DFT results

PET-OMat-S+D3(BJ) (machine-learned potential) run on InTaC2 (P6_3mc) finished: shear modulus (Hill average) = 44.06 GPa, Young's modulus (Hill average) = 120.4 GPa, elastic constant C11 = 240.7 GPa, elastic constant C12 = 148.6 GPa, elastic constant C13 = 91.30 GPa, elastic constant C33 = 219.9 GPa